Simulation summary

Task: estimate the DFT-LDA result for Ta2Mo2Se7Te [Pm].
Answer: DOS within ~0.4 eV of EF 0.581 states/eV per atom

Task: estimate the SG4 result for a neutral missing Mg atom in Ba3MgAg3 [P-1] (28-atom supercell).
Answer: DOS within ~0.4 eV of EF 0.698 states/eV per atom

Q: What does r²SCAN give for the (10-11) face of CaZn2Bi2 [P-3m1] (7.0 Å thin film)?
A: The calculated direct gap Eg,dir is 0.713 eV.

Task: estimate the DFT-LDA result for CaPb4S5 [I4/m].
Answer: calculated largest spacing between adjacent energy levels near the Fermi level 0.901 eV and calculated energy of the lowest unoccupied state relative to the highest occupied state 0.901 eV

Task: estimate the optB86b-vdW result for CuTaNbSb3 [I212121].
Answer: DOS within ~0.4 eV of EF 0.563 states/eV per atom

Q: What does GGA-PBEsol give for Sb substituting for W in NiWO4 [P2/c] (1 in 4) (remark: not the ground state)?
A: The calculated energy of the lowest unoccupied state relative to the highest occupied state is 0.000 eV.

Task: estimate the HSE06+D3 result for a 2D form of Sn2Mo2S5Se3 [Cm] (2-layer slab) (remark: doubtful).
Answer: E_vac − E_CBM 4.89 eV

Q: What does GGA-PBEsol give for Zr2TaRh [P4/mmm]?
A: The DOS within ~0.4 eV of EF is 0.907 states/eV per atom.

Task: estimate the HSE result for the (110) surface of Rb2IrO2F4 [C2/m] (20.7 Å film).
Answer: E_vac − E_CBM 3.64 eV

Task: estimate the HSE result for CuMoO4-III [P-1] (remark: not the ground state).
Answer: calculated largest spacing between adjacent energy levels near the Fermi level 2.723 eV, calculated energy of the lowest unoccupied state relative to the highest occupied state 2.723 eV and largest atomic spin magnetic moment 0.769 Bohr magnetons

Task: estimate the MACE-MPA-0 (machine-learned potential) result for In5As2Sb3 [R-3m] (remark: without LO-TO splitting).
Answer: highest optical phonon frequency at Γ 109 1/cm

Q: What does HSE give for the (010) face of La2NiAu2 [C2/m] (4.0 Å thin film)?
A: The DOS within ~0.2 eV of EF is 0.572 states/eV per atom.

Task: estimate the r2SCANh result for ZnTiO3 [P-1].
Answer: calculated largest spacing between adjacent energy levels near the Fermi level 4.712 eV and calculated energy of the lowest unoccupied state relative to the highest occupied state 4.712 eV
Measurements on ZnTiO3 (R-3) find a band gap of 3.1 eV.

Task: estimate the GGA-PBEsol result for a (110)-oriented film of Ca3Mg2Al (~11 Å thick, outermost Ca replaced by Ba).
Answer: mean nearest-neighbour distance 3.296 angstrom, vertical height h between the lowest and highest atoms 9.678 angstrom and substituent–host NN distance in the slab 3.444 angstrom

Q: What does r2SCAN+rVV10 give for the (100) surface of NaNiO2 [Pmmn] (4.2 Å film)?
A: The largest atomic spin magnetic moment is 1.552 Bohr magnetons.

Q: What does HSE give for the (100) face of CaPd2PAs [I4mm] (8.4 Å thin film)?
A: The DOS within ~0.2 eV of EF is 0.296 states/eV per atom.